DFT results

trigonal Ba<sub>3</sub>In<sub>2</sub>Ga<sub>2</sub>Ge<sub>4</sub> (P-3m1) by r2SCAN → states at the Fermi level 0.31 per eV per atom
rhombohedral SrMg<sub>2</sub>Au<sub>2</sub>Ge<sub>2</sub> (R-3m) by r2SCAN → volume 22 Å³ per atom
orthorhombic Y<sub>6</sub>Ag<sub>5</sub>Ge (Cmmm) by r2SCAN → electrons per atom (filled shells, Ge 4p) 3.3, band centre from the Fermi level (filled shells, Ge 4p) -2.34 eV
Cs3Ac2NpS6 (C2/m) by r2SCAN+rVV10 → electron mass (along b) 0.50 m_e, electron mass (at 6° from a) 0.51 m_e, electron mass (at 6° from the normal to the ab plane) 0.61 m_e
monoclinic C<sub>13</sub>H<sub>9</sub>N<sub>5</sub>O<sub>5</sub>Zn (C2/c) by r2SCAN+rVV10 → distance to the next valence band 0.00 eV
Ba2Au2Al (C2/m) by r2SCAN → permittivity at 633 nm (ε1) -5.1, permittivity at 633 nm (ε2) 13
CaBiFeO5 (P21/c) by r2SCAN+U → field gradient Vzz (Ca) 4.14 ×10²¹ V/m², field gradient's asymmetry (Ca) 0.87, quadrupole coupling size (Ca) 4.09 MHz, highest NQR line (Ca) 0.805 MHz, field gradient Vzz (Bi) 22.1 ×10²¹ V/m², field gradient's asymmetry (Bi) 0.67
trigonal KCaSbCl<sub>6</sub> (P312) by r2SCAN + spin-orbit coupling → valence spin splitting 7 meV, conduction spin splitting 220 meV